Calculated properties

At the PBEsol+D3 level, Cu3AsTe4 (Pmn2_1, no. 31) ((001) in-plane biaxial strain of +1.5%) shows a DOS near E_F (about ±0.4 eV) of 0.513 states/eV per atom.
According to PBEsol, ordered Zr0.5Ti0.5Hf2TaGe2 (Pmm2, no. 25) has a DOS near E_F (about ±0.4 eV) of 0.671 states/eV per atom.
According to PBEsol, Hf10Ga6N (P-31m, no. 162) (sheared by +1.5% between the [11-20] and [1-100] axes) has a DOS near E_F (about ±0.4 eV) of 0.676 states/eV per atom, an energy relative to the unstrained structure of 0.844 meV per atom and a shear stress component of 1.064 GPa.
At the TM level, Ca3Ag2Sn2As4 (P-3m1, no. 164) shows a DOS near E_F (about ±0.4 eV) of 0.148 states/eV per atom.
According to r²SCAN+rVV10, Cu3AuAg2Zn8 (Pm) (at 10 GPa) (remark: doubtful: the cell's symmetry or starting geometry may have kept it from a lower structure) has a DOS near E_F (about ±0.4 eV) of 0.208 states/eV per atom.
According to GAM, ordered Ba1.5Sr1.5PbSi0.5Ge1.5 (C2, no. 5) has a DOS near E_F (about ±0.4 eV) of 0.643 states/eV per atom.
According to HSE06, La5Nb2O12 (C2/m, no. 12) (uniaxial ε_[100] = +2.25%, ε_⊥ = 0) has a DOS near E_F (about ±0.4 eV) of 0.077 states/eV per atom.
At the rVV10 level, Fe3SnSe2 (P6_3/mmc, no. 194) shows a DOS near E_F (about ±0.4 eV) of 0.789 states/eV per atom, a spin polarization near the Fermi level of -22.79 %, a max. atomic spin moment m_s of 2.677 μB, a magnetocrystalline anisotropy energy (MAE, easy axis positive) of -0.010 meV per atom, a K_u of -0.085 MJ/m³ and a local orbital moment on the most magnetic species of 0.070 μB.
At the PBEsol level, Ba2FeO5 (I4mm, no. 107) (parallel spin configuration) (remark: doubtful: the average over energy may be far from the value at the Fermi level itself, and can even change the other way) shows a DOS near E_F (about ±0.4 eV) of 0.458 states/eV per atom.
At the r2SCAN level, Ag2SiTe3 (Cm) (+2.25% shear strain between [100] and [010]) shows a DOS near E_F (about ±0.4 eV) of 0.358 states/eV per atom, an energy relative to the unstrained structure of 0.216 meV per atom and a shear stress component of 0.099 GPa.
According to r2SCAN, Mn3FeRu12 (Im-3m, no. 229) (remark: doubtful) has a DOS near E_F (about ±0.4 eV) of 0.906 states/eV per atom, a spin polarization near the Fermi level of 0.19 % and a max. atomic spin moment m_s of 2.921 μB.
According to r²SCAN+SOC, CrPt2Ga (P4/mmm, no. 123) has a DOS near E_F (about ±0.4 eV) of 0.308 states/eV per atom, a max. atomic spin moment m_s of 3.611 μB and a maximum absolute local orbital moment of 0.045 μB.